an O vacancy near the interface of SiO2 on both polar faces of 4H-SiC (3.5 Å into the amorphous SiO2 from interface 1, the Si face, (0001), of 4H-SiC against SiO2, total charge 0, reaction: Si-Si + NH3 → Si-NH2 + H-Si) was studied in HSE06 (remark: one path at one site in one model; the bonds that change differ from those named; more than one step, with one saddle converged; not checked against measurements), where its transition-state energy relative to the isolated neutral site and gas-phase NH3 equals 3.36 eV.